Computed values

crystal, space group, theory, shear modulus μ [GPa], Young's modulus of elasticity [GPa]
AlNi3Y4, #25, r2SCAN, 24, 64
Al4Ag3, #166, r2SCAN, 40, 105
Be2TeSe, I-42d, r2SCAN, 49, 119
RuFeLaSrO6, #7, r2SCAN, 74, 194
PbGeO3, #148, r2SCAN, 24, 60
AgMgEr, #189, r2SCAN, 21, 58
In3Sr2, #43, r2SCAN, 22, 54
Ti4InC2, Cmcm, r2SCAN, 103.1, 256
3R-FeAgO2, -, r2SCAN+U+rVV10, 39, 109
TbCN2F, #63, r2SCAN, 54, 136
Sn3SrTe4, #166, r2SCAN+rVV10, 28, 68
Cu8SiS6, #31, r2SCAN, 29, 77
AlSrGe, #187, r2SCAN, 39, 94
Cu2CdSnSe3S, Cm, r2SCAN+rVV10, 22, 60
AlTc2, #139, PBEsol, 133, 337
CoCu2O3, #59, r2SCAN, 48, 126
NiY2Ge, #11, r2SCAN, 45, 113
quadruple perovskite Ti4Cu3SrO12, -, r2SCAN+U, 125, 316
BiZrMg, #129, r2SCAN+rVV10, 38, 97
Sc5KSe8, #12, r2SCAN+rVV10, 25, 64
Bi2O5S, #7, r2SCAN, 18, 46
Sn2Ba3, #127, r2SCAN+rVV10, 13, 32
ErFe4Ge2, Pnnm, r2SCAN, 66, 169
MoLiRbO4, #9, r2SCAN, 14, 35